compound	case	theory	remark	Hill-averaged bulk modulus [GPa]	polycrystalline shear modulus in the Hill approximation [GPa]
Yb-doped m-ZrO₂ (P21/c), 6.25 cat% Yb, with 1.56% compensating O vacancies	stress-free, Zr₃₀Yb₂O₆₃ SQS supercell, one configuration	r2SCAN+rVV10	not checked against measurements	172	90
HfO₂ (polar orthorhombic Pca2₁) doped with Al on 12.5% of the cation sublattice and charge-balanced by vacancies on 3.12% of O sites	stress-free, Hf₂₈Al₄O₆₂ SQS supercell, one configuration	DFT-HSE06	not checked against measurements; a more distorted form of the stress-free polar phase is lower; uncertain, as one strain is very soft	155	73
polar orthorhombic (Pca21) Hf0.5Zr0.5O2 with uncompensated vacancies on 6.25% of the O sites	stress-free, one quasi-random Hf16Zr16O60 cell	DFT-HSE06	not checked against measurements	201	108
polar orthorhombic (Pca21) ZrO2 with C on 3.12% of the cation sites	stress-free, one quasi-random Zr31CO64 cell	DFT (LDA)	not checked against measurements	217	102
polar orthorhombic (Pca21) Hf0.5Zr0.5O2 with Ge on 3.12% of the cation sites	stress-free, one quasi-random Zr16Hf15GeO64 cell	DFT-HSE06	not checked against measurements	201	105
scandium and niobium co-doped tetragonal-phase HfO₂ (P42/nmc), at 12.5% and 12.5% of cation sites, respectively	stress-free, Hf₂₄Sc₄Nb₄O₆₄ SQS supercell, one configuration	r2SCAN+rVV10	not checked against measurements; the tetragonal cell is distorted, and is tetragonal only on average	186	39
tetragonal (P42/nmc) Hf0.5Zr0.5O2 with Lu on 6.25% of the cation sites and Ta on 6.25% of the cation sites	stress-free, one quasi-random Hf14Zr14Lu2Ta2O64 cell	r2SCAN+rVV10	not checked against measurements	184	59
Pca2_1 Hf₀.₅Zr₀.₅O₂:(Y,Ge) with 12.5% Y and 6.25% Ge on the cation sublattice and 3.12% charge-compensating V_O on the O sublattice	stress-free, Hf₁₃Zr₁₃Y₄Ge₂O₆₂ SQS supercell, one configuration	DFT-HSE06	not checked against measurements	181	86